We ran r²SCAN on trigonal Au2C3Zr4 (P-3m1) and found that its density is 9.45 g/cm³, its energy above competing phases is 61 meV/atom, its cohesive energy is 6.65 eV/atom and its states at Fermi level is 0.31 per eV per atom.
We ran r²SCAN on Zr20Ge16O (C2/m) (no spin) and found that its density is 7.18 g/cm³, its cohesive energy is 5.73 eV/atom and its states at Fermi level is 0.443 per eV per atom.
When orthorhombic Ga2Zr (Cmmm) is calculated with r²SCAN, the density is 7.21 g/cm³, the energy above competing phases is 26 meV/atom, the cohesive energy is 4.41 eV/atom and the states at Fermi level is 0.31 per eV per atom.
When monoclinic Cu2HfMgO4 (P2/m) is calculated with r²SCAN, the density is 6.56 g/cm³, the energy above competing phases is 61 meV/atom and the cohesive energy is 5.70 eV/atom.
We ran r2SCAN+rVV10 on hexagonal VS2 (vanadium disulfide) (P6_3/mmc) and found that its density is 3.65 g/cm³, its energy above competing phases is 22 meV/atom, its cohesive energy is 4.74 eV/atom and its states at Fermi level is 0.24 per eV per atom.
When triclinic Ag7F48GdInMn7 (P1) is calculated with r2SCAN+U, the density is 4.62 g/cm³ and the energy above competing phases is 17 meV/atom.
When orthorhombic Ag3SeTaTe3 (Pmn2_1) is calculated with r²SCAN, the density is 6.51 g/cm³, the energy above competing phases is 119 meV/atom and the cohesive energy is 3.45 eV/atom.
When tetragonal Hf2Ni (I4/mcm) is calculated with r²SCAN, the density is 12.98 g/cm³, the energy above competing phases is 13 meV/atom, the cohesive energy is 6.11 eV/atom and the states at Fermi level is 0.65 per eV per atom.
When monoclinic Al6Au3Ni2Pd6Zn (Cm) is calculated with r²SCAN, the density is 10.17 g/cm³, the energy above competing phases is 26 meV/atom, the cohesive energy is 4.38 eV/atom and the states at Fermi level is 0.37 per eV per atom.
We ran r2SCAN+rVV10 on tetragonal AgIn5Rh4 (P4/m) and found that its density is 10.74 g/cm³, its energy above competing phases is 49 meV/atom, its cohesive energy is 4.38 eV/atom and its states at Fermi level is 0.41 per eV per atom.
We ran r2SCAN+rVV10 on tetragonal CsGe8Nb32Te32 (P4/m) and found that its density is 6.04 g/cm³, its energy above competing phases is 10 meV/atom, its cohesive energy is 5.12 eV/atom and its states at Fermi level is 0.13 per eV per atom.
When K5As4 (I41/a) is calculated with r2SCAN+rVV10, the density is 2.74 g/cm³, the energy above competing phases is 101 meV/atom and the cohesive energy is 2.36 eV/atom.
We ran r²SCAN on Na2Mg5HfTa4Ru4 (P4mm) and found that its density is 7.79 g/cm³, its energy above competing phases is 30 meV/atom, its cohesive energy is 4.91 eV/atom and its states at Fermi level is 0.39 per eV per atom.
When trigonal BeCuGaSe4Sr (P3_1) is calculated with r²SCAN, the density is 4.93 g/cm³, the energy above competing phases is 60 meV/atom and the cohesive energy is 3.86 eV/atom.
When K4Li2MgSiAs4 (I-42m) is calculated with r2SCAN+rVV10, the density is 2.99 g/cm³ and the cohesive energy is 2.84 eV/atom.
We ran r²SCAN on monoclinic ordered Sr6Ti5Ge0.5Si0.5O18 (P2/m) and found that its density is 5.24 g/cm³, its energy above competing phases is 20 meV/atom and its cohesive energy is 6.33 eV/atom.
When orthorhombic CN6Ti4 (Immm) is calculated with r²SCAN, the density is 3.83 g/cm³, the energy above competing phases is 105 meV/atom, the cohesive energy is 6.35 eV/atom and the states at Fermi level is 0.32 per eV per atom.
When orthorhombic K2TeO4 (potassium tellurate) (Pnma) is calculated with r²SCAN, the density is 3.30 g/cm³ and the cohesive energy is 3.70 eV/atom.
We ran r²SCAN on sarcopside-type magnesium phosphate and found that its density is 3.06 g/cm³, its energy above competing phases is -51 meV/atom and its cohesive energy is 5.52 eV/atom. In the lab, Mg3(PO4)2 (P21/c) shows a density of 2.76 g/cm³ (farringtonite, calculated X-ray density).
We ran r²SCAN on La2Pd6Si (Immm) and found that its density is 9.25 g/cm³, its energy above competing phases is 15 meV/atom, its cohesive energy is 5.01 eV/atom and its states at Fermi level is 0.24 per eV per atom.
When rhombohedral Ni2O6PbSn (R3) is calculated with r2SCAN+U, the density is 7.81 g/cm³ and the energy above competing phases is 17 meV/atom.
We ran r²SCAN on tetragonal PdPt5 (P4/mmm) and found that its density is 19.65 g/cm³, its energy above competing phases is 13 meV/atom, its cohesive energy is 5.42 eV/atom and its states at Fermi level is 1.68 per eV per atom.
We ran r2SCAN+rVV10 on CsSbO2 (C2/c) and found that its density is 5.16 g/cm³, its energy above competing phases is -39 meV/atom and its cohesive energy is 4.00 eV/atom.
We ran r²SCAN on tetragonal ordered Ga0.75Al0.25P (I-42m) and found that its density is 3.67 g/cm³, its energy above competing phases is 3 meV/atom and its cohesive energy is 3.78 eV/atom.